Calculated properties

At the r²SCAN with HSE06 band edges level, an oxygen vacancy in zinc silicate-III (Pnma) (growth environment most conducive to this defect, lattice site 4c (0.39, 0.25, 0.86)) (remark: further charges may be stable) shows a formation energy for EF in the middle of the band gap of 1.93 eV.
According to r2SCAN, the (Al_Cu + Cu_Al) defect complex in chalcopyrite copper aluminium diselenide (charge: 0) has an E_f (close antisite pair) of 1.25 eV.
At the r2SCAN level, a random alloy of Mo0.238Cr0.762Si2 (P6222) shows a mean nearest-neighbor Mo–Si bond distance of 2.56 angstrom and a mean nearest-neighbor Cr–Si bond distance of 2.52 angstrom.
According to r2SCAN, Zn3Se2S(13-3) (Cc) (Zn3Se2S-terminated, with Zn3Se2S beneath, from the bulk band edges) has an E_vac − E_VBM of 6.0 eV.